monoclinic CuAu4 (C2/m) was studied in r²SCAN, where its orbital-resolved DOS at E_F for Cu 3d (eV⁻¹ per Cu atom) equals 0.10 and its orbital-resolved DOS at E_F for Au 5d (eV⁻¹ per Au atom) equals 0.080. Within r²SCAN, orthorhombic Ta5Nb (Cmmm) is found to have an orbital-resolved DOS at E_F for Ta 5d (eV⁻¹ per Ta atom) of 1.09 and an orbital-resolved DOS at E_F for Nb 4d (eV⁻¹ per Nb atom) of 1.00. Within r²SCAN, orthorhombic Sc2Rh3Pt3 (Pmmm) is found to have an orbital-resolved DOS at E_F for Sc 3d (eV⁻¹ per Sc atom) of 0.40, an orbital-resolved DOS at E_F for Rh 4d (eV⁻¹ per Rh atom) of 0.84 and an orbital-resolved DOS at E_F for Pt 5d (eV⁻¹ per Pt atom) of 0.44. rhombohedral Sc2Co2Ni15 (R-3m) was studied in r²SCAN, where its orbital-resolved DOS at E_F for Sc 3d (eV⁻¹ per Sc atom) equals 0.32, its orbital-resolved DOS at E_F for Co 3d (eV⁻¹ per Co atom) equals 1.18 and its orbital-resolved DOS at E_F for Ni 3d (eV⁻¹ per Ni atom) equals 0.90.